| formula | space group | functional | formation energy [eV/atom] |
|---|---|---|---|
| Zr5TaN6 | C2/m, #12 | r2SCAN meta-GGA | -1.78 |
| Cs3Sn2GeBr9 | P-3m1, #164 | r²SCAN+rVV10 | -1.31 |
| LaRuIrP2 | I-4m2 | r2SCAN meta-GGA | -1.13 |
| Rb2CuAuF8 | Immm, #71 | r2SCAN meta-GGA | -2.04 |